* MgAl2Te3Se (Aem2), (111)-oriented surface: r2SCAN+rVV10 surface energy γ 0.47 J m⁻²
* SrMg2AlN3 (Pnnm), (100)-oriented surface: r2SCAN surface energy γ 1.19 J m⁻²
* Ir2Ga2Sn (Pcca), (102)-oriented surface: r2SCAN (remark: perhaps lowered by a distortion) surface energy γ 1.31 J m⁻²
* Zn4S3Cl2 (Pmn21), (010)-oriented surface: r2SCAN+rVV10 surface energy γ 0.14 J m⁻²